DFT results

- Ba3Sc2Te2O12 (Pn-3m), (100) face: r2SCAN meta-GGA E_vac − E_VBM 5.66 eV
- K2NaIrH6 (Fm-3m): r2SCAN meta-GGA calculated minimum direct band gap 2.92 eV
- HfPd2Pt6 (Immm): r2SCAN meta-GGA E_form -0.54 eV per atom
- HgCd3Nb4O14 (C2): r2SCAN meta-GGA B0 133 GPa
- BaLuAgSe3 (Cmcm): r2SCAN meta-GGA B0 49 GPa
- NiMoO(PO4)2 (Pnma): r2SCAN+U D_calc 3.53 g cm⁻³, energy relative to competing phases 66 meV atom⁻¹
- V2TcSi (F-43m): DFT (PBEsol) modulus of rigidity (G) 66 GPa, Young modulus 182 GPa
- MgPt3In5Te (Fmm2), (311) face: DFT (PBEsol) surface formation energy 0.84 J m-2